Simulation summary

Calculations on V_O + H near the interface of a-HfO2 on a-InGa3Zn2O8 (z = 2.5 Å into amorphous InGa3Zn2O8, with z = 0 at interface 1) with DFT-HSE06 (remark: one site in one model; the passivant doesn't stay bonded at the defect; includes a wider rearrangement of the stack; not checked against measurements) yield a binding energy of H relative to interstitial H at 4.9 Å into the amorphous InGa3Zn2O8, positive for bound, E_F at the a-InGa3Zn2O8 CBM of 0.00 eV.
With B3LYP-D4/C-PCM, we obtain for the third transition state in the aqueous cleavage of the Si-N bond of Si(OH)3-NHSiH3 (a cluster model of silicon nitride) by F⁻ with NH4⁺ (3 further explicit waters, etchant at 1 mol/L, its parts already together, associative path; at this point: Si-N breaks and H transfer) a Si–N distance to the leaving group of 2.777 Å and an imaginary frequency (absolute value) of 86 cm-1.
Calculations on the Mn(CO)3⁺ + H + 2e⁻ channel in electron ionization of gaseous MnH(CO)3 with B2GP-PLYP-D3(BJ)//ωB97X-D3(BJ) (remark: not checked against measurements; a ground state's spin is unsure; spin-contaminated) yield a thermochemical reaction threshold ΔE(0 K) of 9.13 eV.
With rev-vdW-DF2//r2SCAN+rVV10, we obtain for the reaction Mo(CO)6 → MoC6O6(NH2)* (in which the surface's Si-N bond parts, with what it took from the surface in brackets) at a full inhibitor layer of acetylacetone (enol) (bound by Hacac + NH2* → C5H7O2* + NH3; 3.4 per nm²) on amorphous Si3N4 with 4.3 NH2 and 4.3 NH per nm² (1.16 nm² cell) (remark: not checked against measurements; from a constrained structure, not a true saddle; its edge-sharing tetrahedra may be unusually reactive; one patch of a glass that a learned potential made; the slab has a lower form) a transition-state energy relative to the separated reactants of 4.03 eV, a transition-state energy relative to the adsorbed state of 4.45 eV and a ΔE_TS, inhibited minus uninhibited surface, each at its best site of 2.99 eV.
With LAK on r2SCAN geometries, we obtain for an O atom (bonded to 1 In, 1 Ga and 2 Zn; 3.12 Å from the defect) at interstitial H (charge -1; as a hydroxyl; nearest metals Ga at 2.5 Å, Ga at 2.6 Å, Zn at 2.7 Å, Zn at 2.7 Å and Zn at 3.0 Å) in In-Ga-Zn oxide (amorphous, 2:1:2 metal atomic ratio) (remark: such values missed their lab check; a learned potential made the glass; it may ionize in a larger cell; metals trap two of the electrons, and in HSE06 such forms are almost never as stable as charge +1; includes a lasting rearrangement of the glass) a NQCC C_Q for ¹⁷O of 1.52 MHz.
Calculations on an As-for-Zr substitution in HZO (P2_1) (chemically ordered alloy, growth conditions giving the lowest formation energy, Δμ(As) = -0.76 eV, Δμ(Zr) = -8.04 eV with respect to elemental As and Zr) with r2SCAN with HSE06 band edges (remark: not checked against measurements) yield a ΔE_f(q = +1) with the Fermi energy at the VBM of -1.01 eV, a ΔE_f(q = 0) with the Fermi energy at the VBM of 1.80 eV, a ΔE_f(q = -1) with the Fermi energy at the VBM of 3.84 eV and a formation energy with the Fermi level at midgap of 0.98 eV.
Calculations on F in an interstitial position in rutile titanium dioxide with DFT-HSE06 (remark: the guest may have taken a host atom's site) yield a distance between F and its nearest neighbor Ti in the +1 charge state of 2.10 Å.
Calculations on a shorted capacitor of wurtzite Al0.67Sc0.33N (0001) between Al(111) electrodes (8 cation planes thick, ordered alloy with zigzag chains of the rarer cation, fcc Al strained to fit the film, abrupt single-domain model, with 1 N removed and 1 O added for each outermost cation at its top interface, at the top electrode) with LDA on r2SCAN+rVV10 geometries (remark: the same calculation in r2SCAN+rVV10 missed its lab check; an electrode reconstructed; carriers spilled into the film in r2SCAN+rVV10, so barriers and fields reflect a pinned band edge, not the interface; includes any change in the interface's bonding) yield a Δφ_Bn on switching P from pointing toward the electrode to pointing away from it of 0.82 eV.
With r2SCAN on r2SCAN+rVV10 geometries, we obtain for a C atom (bonded to 3 H and C) of intact adsorbed EtCOOH on bare TiN(100) surface (adsorbed at an areal density of 0.86/nm²) (remark: at best metastable, as a reacted form is lower) a ground-state q_Bader(C) of 0.04 e.
With ωB97M-V//PBE0-D3(BJ), we obtain for the gas-phase reaction Ti(C5Me5)(OMe)3 → Ti(C5Me5)H(OMe)2 + HCHO (remark: not checked against measurements) a single-step barrier height in enthalpy at 298 K of 228.2 kJ mol⁻¹, a ΔG‡ (298 K, 1 bar), one step of 235 kJ mol⁻¹, a ΔG‡ (500 K, 1 bar), one step of 238 kJ mol⁻¹ and a ΔG‡ (700 K, 1 bar), one step of 239 kJ mol⁻¹.
Calculations on an O atom (bonded to 1 In, 1 Ga and 2 Zn; 3.79 Å from the defect) at an O vacancy holding two H (charge +2; as one H on metal and a hydroxyl; the missing O was bonded to 2 In, 1 Ga and 1 Zn; nearest metals Zn at 2.0 Å, Ga at 2.1 Å, In at 2.6 Å, In at 2.7 Å and Ga at 3.3 Å) in a-InGaZnO4 (low density, 4.75 g/cc) with LAK on r2SCAN geometries (remark: such values missed their lab check; a learned potential made the glass) yield a NQCC C_Q for ¹⁷O of -2.54 MHz.
Calculations on an F atom (bonded to W, and to Mo of the surface; one of 2 alike) of intact adsorbed WF6 on Mo(110) slab with a p(2×1) array of O adatoms in threefold-coordinated hollows (½ monolayer) (adsorbed at an areal density of 0.89/nm²) with PBEsol ΔSCF on r2SCAN+rVV10 geometries (remark: not checked against measurements) yield a F 1s binding energy plus the adsorbate-free surface's work function minus the 1s binding energy of F bonded to W in gaseous WF6 of -3.75 eV.
Calculations on a Cl atom (bonded to Ru of the surface) of reacted SOCl2 (split into OS (on Ru) and 2 × Cl (on Ru)) on 0.25 ML O(hcp)/Ru(0001)-(2×2) (adsorbed at an areal density of 0.99/nm²) with PBEsol ΔSCF on r2SCAN+rVV10 geometries (remark: not checked against measurements; other products may be lower) yield a Cl 2p3/2 binding energy plus the adsorbate-free surface's work function minus the 2p3/2 binding energy of Cl bonded to S in gaseous SOCl2 of -3.97 eV.
With TASK on r2SCAN+rVV10 geometries, we obtain for a shorted FeCAP made of (001)-oriented Pca21 Hf0.5Zr0.5O2 and (111)-oriented, tantalum-terminated TaN electrodes (thickness: 8 cation planes, alloy: ordered, electrodes: TaN (B1) strained to the film, model: abrupt single-domain, P reference: cubic fluorite) (remark: the same calculation in r2SCAN+rVV10 missed its lab check; an electrode reconstructed; includes any change in the interface's bonding) a Δφ_Bn on switching P from pointing toward the electrode to pointing away from it of -0.74 eV.
With r2SCAN+rVV10, we obtain for the 180° domain wall on the (100) plane in tetragonal BaTiO3 (ε_xx = ε_yy = -1.5%, polar axis along z) (remark: this method missed its lab check) a 2ξ (tanh wall profile) of 2.2 Å.
With RPBE//rev-vdW-DF2, we obtain for the reaction 1/2 [RhCl(CO)2]2(g) + 1/2 SiH4(g) → Rh(s) + 1/2 SiCl2(g) + 2 CO(g) + H2(g) (remark: this method missed its lab check, putting depositions too far uphill) a ZPE-uncorrected reaction energy (electronic energies only) of 1.62 eV, a reaction free energy at 200 °C with each gas at 1 bar of -0.18 eV, a reaction free energy at 300 °C with each gas at 1 bar of -0.52 eV and a reaction free energy at 400 °C with each gas at 1 bar of -0.86 eV.